Formula & Case & Theory & Remark & Q_Bader of Pd (ground state) [e] & net Bader charge of the core-ionized palladium atom, core-hole charge included [e] \\
\hline
adsorbate-free Pd(111) & surface Pd atom (bonded to H and 9 Pd; level with the adsorbate-free surface's top heavy atom; one of 6 alike) beside reacted trisilylamine (split into H6NSi3 (on Pd) and 3 × H (on Pd)), coverage 0.95 per nm² & r²SCAN on r²SCAN+rVV10 geometries & other products may be lower & 0.00 & 0.19 \\